Calculated properties

* Nb3Se in Pm-3n: DFT-PBEsol density of states within about 0.4 eV of the Fermi level 0.574 states/eV per atom, shear modulus (Hill average) 79.33 GPa, Young's modulus (Hill average) 206.9 GPa, elastic constant C11 281.2 GPa, elastic constant C12 123.9 GPa, elastic constant C44 79.76 GPa
* CoFe5Te6 in R-3: DFT-r2SCAN (remark: doubtful: the run may have ended in a false, metastable or unconverged electronic or spin state) density of states within about 0.4 eV of the Fermi level 0.856 states/eV per atom, spin polarisation near the Fermi level -44.30 %, highest zone-centre vibration of the computed cell 183.1 cm⁻¹